Simulation summary

[HSE06 on r²SCAN geometries] amorphous mixed oxide of indium, gallium and zinc in the atomic proportions 3:1:2, O atom (neighbours Ga at 1.85 Å (which has 3 O), Zn at 1.95 Å (4 O), In at 2.08 Å (5 O); 3.04 Å from the defect) at an O vacancy with one H 2.2 Å away (charge 0; as H on metal; the missing O was bonded to 2 In and 1 Ga; the metals nearest to the vacant site are Ga at 1.7 Å, In at 2.0 Å, In at 2.4 Å, Ga at 3.4 Å and Zn at 3.5 Å) (remark: a learned potential made the glass; this form is never the stable one in HSE06): s-projected atomic spin population (PAW sphere) = 0.006 electrons, on-site p spin magnetisation within the PAW radius = 0.041 electrons
[ωB97M-V/C-PCM//B3LYP-D4] the aqueous cleavage of the Ge-Ge bond of Ge(OGeH3)3-GeH3 (a cluster model of germanium under its native oxide) by F⁻, 3 further explicit waters, etchant at 1 mol/L, associative path (remark: this method missed its lab check; no saddle was found, so a constrained structure stands in for it): G_rel of the second TS (Ge–Ge bond rupture, 25 °C, zero at the isolated reactants) = 129.6 kJ mol⁻¹
[PBE0-D3(BJ)/SMD//B3LYP-D4] Si–O cleavage reaction Si(CH3)2(OH)–OSiH3 + HF + HCl in water (cluster model of low-k OSG), 3 additional explicit water molecules, 1 M preassociated etchant, associative pathway (remark: this method missed its lab check; in ωB97M-V/SMD it lies below a neighboring minimum, so is no barrier from that side): Gibbs free energy of TS3 (Si-O bond cleavage and H transfer) relative to the separated reactants at 25 °C = 59.3 kJ mol⁻¹
[r²SCAN+rVV10] otherwise bare GaN(10-10), reaction NH3(g) + CH3* → NH2* + CH4(g) (exchange with a surface group; the molecule's H atom bonds to the surface group's C atom, and the rest of the molecule stays on the surface) at a surface In atom next to N, adjacent N-H group, surface supercell of 1.32 nm² (remark: not checked against measurements): reactant adsorption energy (negative if bound) = -1.64 eV, reaction energy from separated reactants to separated products = -0.71 eV, energy of reaction from isolated reactants to adsorbed products, before any product desorbs = -0.99 eV, desorption energy of the gas-phase product = 0.28 eV
[RPBE on rescaled rev-vdW-DF2 geometries] O diffusion toward the bulk at the Ru(10-11) surface, 1.5 O/nm², most stable site at depth ≤ 2.15 Å → most stable site at 2.15–4.3 Å depth (remark: the same calculation in rev-vdW-DF2 missed its lab check): overall classical barrier height (ZPE excluded) = 2.18 eV
[r²SCAN] amorphous indium gallium oxide with an atomic In:Ga ratio of 1:5, O atom (bonded to 1 In and 3 Ga; to 1 In and 2 Ga without the defect; 2.38 Å from the defect) at an O vacancy (charge 0; the missing O was bonded to 2 In and 2 Ga; nearest metals Ga at 1.0 Å, Ga at 2.2 Å, In at 2.2 Å, In at 2.8 Å and Ga at 3.2 Å) (remark: such values missed their lab check; a learned potential made the glass): C_Q (e²qQ/h) of ¹⁷O = -2.75 MHz, electric field gradient asymmetry parameter = 0.52
[r²SCAN] amorphous mixed oxide of indium, gallium and zinc in the atomic proportions 3:1:1, O atom (bonded to 1 In and 3 Ga; 3.55 Å from the defect) at an O vacancy holding two H (charge +2; as one H on metal and a hydroxyl; the missing O was bonded to 2 In and 1 Ga; nearest metals Ga at 1.7 Å, In at 2.3 Å, In at 2.9 Å, In at 3.3 Å and Zn at 3.4 Å) (remark: such values missed their lab check; a learned potential made the glass; includes a lasting rearrangement of the glass): C_Q (e²qQ/h) of ¹⁷O = -2.78 MHz, electric field gradient asymmetry parameter = 0.54
[DD-r²SCAN] monoclinic HfO2 [P21/c], Nb on Hf's site next to Sr on Hf's site, in its lowest form at each charge (remark: the supercell may bias an open shell's anisotropy; not checked against measurements): slope of defect formation energy vs. (001) biaxial tensile strain, charge state -2, Fermi level at VBM = -302 meV/%, strain coefficient of the formation energy for uniaxial stress along [100], tension positive, charge state q = -2, E_F = VBM = -164 meV/%
[r²SCAN+rVV10] SiMe3(NHSiMe3) adsorbed on Si(100)-(2×1), with one F on each dimer atom, molecular adsorption, coverage 0.85 nm⁻²: net charge of the adsorbed species by Bader partitioning = 0.06 e, vacuum level shift upon adsorption = -0.15 eV
[RPBE ΔSCF on r²SCAN+rVV10 geometries] pristine TiN(100), surface Ti atom (bonded to 5 N, and to I of the adsorbate; 0.1 Å below the adsorbate-free surface's top heavy atom; one of 3 alike) beside reacted SiI4 (split into I3Si (on Ti) and I (on Ti)), at a coverage of 0.86/nm² (remark: its lab check passed, but had no case like this; its calibration, in a metal, may not carry over; other products may be lower): Ti 2p3/2 core-level binding energy relative to E_F (calibrated against one experimental peak) = 454.92 eV
[GGA-PBEsol] C diffusion along the coincidence interface of Cu(111) with Si-terminated 3C-SiC(111), matched at 13:9 surface cells, rotated by 13.9°, SiC strained by -1.4% and -1.4% (remark: the same calculation in r2SCAN missed its lab check; an idealized interface): segregation energy referenced to the solute's lowest-energy site in bulk Cu (negative values favor segregation) = -0.28 eV
[RPBE//rev-vdW-DF2] surface reaction SiF4(a) → SiF3(a) + F(a) on the Si termination of Mo3Si(110) in the presence of 14.8 preadsorbed Si atoms per nm², 1.35 nm² of surface per periodic cell (remark: not checked against measurements; the surface itself rearranges; the layer rearranges into a higher form than its reference, and a lower one may exist; an adsorbed state may be short-lived; the layer has a lower arrangement that the search missed): ΔE_rxn (species adsorbed separately) = -0.38 eV
[r²SCAN molecular dynamics] reconstructed variant of F-bearing amorphous SiO2, one impact of a neutral 5 eV F atom, perpendicular impact, aimed 0.56 Å laterally from a F atom lying 1.4 Å beneath the top and 0.92 Å from a Si atom 2.3 Å beneath the top, 0 K slab (remark: one trajectory, not a mean; a learned potential made the glass): final kinetic energy of the remaining atoms after 235 fs = 1.92 eV, net potential energy gained by the end of the 235 fs simulation = 1.74 eV, energy dissipated by the damping representing the surrounding solid by the end of the 235 fs run = 1.37 eV
[rev-vdW-DF2] Cu substituting for one Ti atom at a depth of 3.1 Å in Si/Ti-terminated TiSi(210), axis convention b < c < a (remark: this method missed its lab check on pure metals): E_sub (Cu replacing Ti, solid Cu and Ti as references) = 2.69 eV, segregation energy relative to the equivalent site 5.1 Å below the surface (negative if this site is favored) = -0.17 eV
[HSE06 on r²SCAN geometries] amorphous In-Ga-Zn oxide (In:Ga:Zn = 2:3:1), In atom (bonded to 6 O; 3.97 Å from the defect) at an O vacancy (charge +2; the missing O was bonded to 2 In and 2 Ga; nearest metals Ga at 2.2 Å, In at 2.4 Å, In at 2.5 Å, Ga at 3.0 Å and Ga at 3.3 Å) (remark: such values missed their lab check, which had only other elements; a learned potential made the glass): QCC C_Q for In-115 = -229 MHz
[r²SCAN] amorphous Ga-Zn oxide (Ga:Zn = 1:2), O atom (bonded to 2 Ga and 1 Zn; 3.62 Å from the defect) at an O vacancy (charge 0; the missing O was bonded to 1 Ga and 3 Zn; nearest metals Ga at 1.4 Å, Zn at 2.0 Å, Zn at 2.4 Å, Zn at 2.5 Å and Ga at 3.4 Å) (remark: such values missed their lab check; a learned potential made the glass; includes a lasting rearrangement of the glass): C_Q (e²qQ/h) of ¹⁷O = 5.05 MHz, electric field gradient asymmetry parameter = 0.70
[r²SCAN] zinc-blende AlAs [F-43m], Re on Al's site: nearest-neighbour Re–As distance, charge state +2 = 2.42 Å, distance of the Re atom from the lattice site, charge +2 = 0.05 Å, nearest-neighbour Re–As distance, charge state +1 = 2.43 Å, distance of the Re atom from the lattice site, charge +1 = 0.04 Å, nearest-neighbour Re–As distance, charge state 0 = 2.42 Å, distance of the Re atom from the lattice site, charge 0 = 0.02 Å
[r²SCAN+rVV10] a single Pt adatom on Cu(111) under 1.5% of biaxial compression (remark: this method missed its lab check on metal adatoms): atomic adsorption energy with respect to the isolated atom (negative means binding) = -4.718 eV
[r²SCAN+rVV10] hydrogen-covered silicon (110) surface, reaction H* + H* → H2(g) (recombinative desorption) at two top atoms that face each other across a trough (Ge-H and Ge-H), cell cross-section 1.25 nm² parallel to the surface (remark: this method missed its lab check on barriers): activation energy = 1.84 eV, barrier for the back reaction of the adsorbed products = 0.12 eV
[r²SCAN] amorphous In-Ga-Zn oxide (In:Ga:Zn = 2:1:3), O atom (bonded to 4 Zn; 3.02 Å from the defect) at an O vacancy holding one H (charge +1; as H on metal; the missing O was bonded to 1 In, 1 Ga and 2 Zn; nearest metals Zn at 1.8 Å, Zn at 1.9 Å, In at 2.2 Å, Ga at 2.3 Å and Zn at 3.4 Å) (remark: not checked against measurements; a learned potential made the glass; without the cell's charged background, about 0.2 eV higher per unit of positive charge; with the core hole its sign may differ): ΔE_B(O 1s, initial state) with respect to the pristine-film O average = -0.30 eV, initial-state ΔBE(O 1s) vs. the same atom without the defect = 0.12 eV
[r²SCAN+rVV10] bare α-Al2O3(0001), reaction SiH2Cl2 → SiH2Cl* + Cl* (dissociative adsorption), calculated in a cell of 1.37 square nanometers: energy of the slab's highest occupied state with respect to vacuum prior to reaction = -6.70 eV, lowest unoccupied energy level of the starting slab with respect to vacuum = -1.34 eV, Δμ_z per cell at the TS relative to the surface before reaction (z along the outward normal) = -0.36 e Å
[RPBE//r²SCAN+rVV10] I-covered Ni(111) (1.2 I atoms per nm² on the terrace), etch step *Ni + *I → NiI(g) (the Ni is an adatom, and takes I from the terrace), simulation cell with a 0.83 nm² cross-section parallel to the surface (remark: not checked against measurements): activation energy = 0.12 eV, E_TS − E_products(ads) = 0.13 eV
[binary-encounter-Bethe (BEB) theory on G0W0 levels//ωB97X-D3(BJ)] gaseous MgH(NHMe), name: hydrido(methylamido)magnesium (remark: not checked against measurements): Maxwellian electron-impact ionization rate coefficient at T_e = 2 eV = 5.2e-16 m³/s, Maxwellian electron-impact ionization rate coefficient at T_e = 3 eV = 3.4e-15 m³/s, Maxwellian electron-impact ionization rate coefficient at T_e = 5 eV = 1.8e-14 m³/s, Maxwellian electron-impact ionization rate coefficient at T_e = 10 eV = 7.9e-14 m³/s
[transition-state theory with Eckart tunneling on r²SCAN-D4//ωB97X-D3(BJ)] protolytic ligand substitution of RhCl(CO)2(g) with CH3C(O)OH(g) that produces Rh(CH3C(O)O)(CO)2(g) and releases HCl(g) (remark: the same calculation in ωB97M-V missed its lab check on rates; overstated, as the saddle lies below the reactants): log10 k_HPL at 100 °C (k in cm³/molecule/s) = -11.0, log10 k_HPL at 200 °C (k in cm³/molecule/s) = -11.9, log10 k_HPL at 300 °C (k in cm³/molecule/s) = -12.4, log10 k_HPL at 400 °C (k in cm³/molecule/s) = -12.8
[rev-vdW-DF2] reaction Co(tmeda)Cl2* + O* → Co(CH3N(CH3)CH2CHN(CH3)CH3)Cl2* + OH* on Co(0001), tmeda: tetramethylethylenediamine (remark: this method puts whole depositions too far uphill; a bond is so stretched that an adsorbate may be little more than its pieces): ΔE_rxn (species adsorbed separately) = 1.16 eV
[optB86b-vdW on r²SCAN geometries] RhSi [Pnma], vacancy-mediated Fe diffusion, replacing rhodium, paired with a rhodium vacancy, b the shortest and c the longest axis (remark: not checked against measurements): E_b(solute–vacancy), with E_b > 0 for attraction = 0.09 eV
[RPBE//rev-vdW-DF2] SiICH3 adsorbed on Si/Ti-terminated C54-TiSi2(131) (axes a < b < c) (remark: the same calculation in rev-vdW-DF2 missed its lab check): formation energy relative to CH4(g), SiH4(g), HI(g) and H2(g) = -0.96 eV
[rev-vdW-DF2//r²SCAN+rVV10] acetylacetone (enol) adsorbed on fluorinated wurtzite ZnO(0001), with 5.6 bridging F per nm², molecular adsorption, coverage 0.92 nm⁻² (remark: not checked against measurements; the slab has an unscreened polarization field; a bond of the surface opens): adsorption energy E_ads (negative = exothermic) = -1.49 eV
[r²SCAN] ZrO2 (Pca2₁) doped with Ti at 12.5% of the cation sublattice, (001) film, -2% biaxial strain, Zr28Ti4O64 SQS cell, homogeneous polarization switching with polar and spacer layers interchanged (remark: the same calculation in r2SCAN+rVV10 missed its lab check; real films switch at far lower fields): E_c (intrinsic, max. path slope, forward) = 10.0 MV/cm, E_c,int from the path's maximum slope, backward direction = 9.5 MV/cm
[RPBE//rev-vdW-DF2] elementary step BH3* → BH2* + H* on I-covered Mo(321) with 6.3 preadsorbed I atoms per nm², 1.11 nm² of surface per periodic cell (remark: any barrier to entering the layer is left out): E_TS relative to the gas-phase reactant = -1.18 eV
[r²SCAN + transition-state theory] interstitial H in amorphous Sn-Zn oxide (Sn:Zn = 1:2), 154-atom sample no. 6 (remark: a learned potential made the glass; the activation energy is too high, to judge by measurements on In-Ga-Zn oxides): activation energy of diffusion for the defect in the +1 charge state, 100–400 °C = 1.07 eV, common logarithm of the pre-exponential diffusion constant D₀ in cm² s⁻¹, charge state +1, 100 to 400 °C = -1.3
[DD-PBE0 on HSE06 geometries] AlN, Ga substitutional on Al complexed with a Ca substitutional on Al, charge 0, spin 1/2, about C1 symmetry, nucleus: Al with 4 N at 1.86 to 1.90 Å, 1.9 Å from the atom with the most spin: ²⁷Al C_Q = 6.25 MHz, Voronoi atomic spin population ρ = -0.004 electrons